Formula, Symmetry, Case, Theory, Remark, Result
monoclinic ZrO2, P21/c, "Cl on O's site next to Sr on Zr's site, charge -1, on the O site with 3 Zr at 2.05 to 2.16 Å", r2SCAN, such values missed their lab check, "initial-state O 1s binding-energy shift from the perfect crystal (mean over 2 atoms 2.3 Å from the defect's centre, the lower in value of 2 sorts there) -0.54 eV; initial-state O 1s binding-energy shift from the perfect crystal (one atom 2.3 Å from the defect's centre, the higher in value of 2 sorts there) -0.46 eV; initial-state O 1s binding-energy shift from the perfect crystal (one atom 2.8 Å from the defect's centre) -0.71 eV; initial-state O 1s binding-energy shift from the perfect crystal (one atom 3.0 Å from the defect's centre) -0.25 eV; initial-state O 1s binding-energy shift from the perfect crystal (one atom 3.5 Å from the defect's centre, the 3rd highest in value of 3 sorts there) -0.61 eV; initial-state O 1s binding-energy shift from the perfect crystal (one atom 3.5 Å from the defect's centre, the 2nd highest in value of 3 sorts there) -0.53 eV"
monoclinic HfO2, -, "tin-carbon pair (Sn_Hf–C_O), charge +2, on the O site with 3 Hf at 2.04 to 2.14 Å", r2SCAN, such values missed their lab check, "initial-state O 1s binding-energy shift from the perfect crystal (one atom 2.0 Å from the defect's centre) 1.62 eV; initial-state O 1s binding-energy shift from the perfect crystal (one atom 2.2 Å from the defect's centre) 1.49 eV; initial-state O 1s binding-energy shift from the perfect crystal (one atom 2.4 Å from the defect's centre) 0.73 eV; initial-state O 1s binding-energy shift from the perfect crystal (one atom 2.5 Å from the defect's centre, the lower in value of 2 sorts there) 0.69 eV; initial-state O 1s binding-energy shift from the perfect crystal (one atom 2.5 Å from the defect's centre, the higher in value of 2 sorts there) 1.34 eV; initial-state O 1s binding-energy shift from the perfect crystal (one atom 3.1 Å from the defect's centre, the lower in value of 2 sorts there) -0.36 eV"
hexagonal La2O3, P-3m1, "Ge on La's site next to Zr on La's site, charge -2", r2SCAN, such values missed their lab check, "initial-state O 1s binding-energy shift from the perfect crystal (one atom 3.8 Å from the defect's centre) -0.49 eV; initial-state O 1s binding-energy shift from the perfect crystal (one atom 4.0 Å from the defect's centre) -0.42 eV; initial-state O 1s binding-energy shift from the perfect crystal (one atom 4.1 Å from the defect's centre, the lower in value of 2 sorts there) -0.46 eV; initial-state O 1s binding-energy shift from the perfect crystal (one atom 4.1 Å from the defect's centre, the higher in value of 2 sorts there) -0.40 eV; initial-state O 1s binding-energy shift from the perfect crystal (one atom 4.3 Å from the defect's centre) 0.54 eV; initial-state O 1s binding-energy shift from the perfect crystal (one atom 4.4 Å from the defect's centre) 0.09 eV"
tetragonal HfSiO4, "I41/amd, no. 141", "vacancy-phosphorus pair (Vac_O–P_Si), charge -3", r2SCAN, such values missed their lab check, "initial-state O 1s binding-energy shift from the perfect crystal (one atom 1.5 Å from the defect's centre) -0.80 eV; initial-state O 1s binding-energy shift from the perfect crystal (one atom 2.1 Å from the defect's centre) -2.63 eV; initial-state O 1s binding-energy shift from the perfect crystal (one atom 2.2 Å from the defect's centre) -2.45 eV; initial-state O 1s binding-energy shift from the perfect crystal (one atom 3.2 Å from the defect's centre, the lower in value of 2 sorts there) -0.95 eV; initial-state O 1s binding-energy shift from the perfect crystal (one atom 3.2 Å from the defect's centre, the higher in value of 2 sorts there) -0.86 eV; initial-state O 1s binding-energy shift from the perfect crystal (one atom 3.3 Å from the defect's centre) -0.76 eV"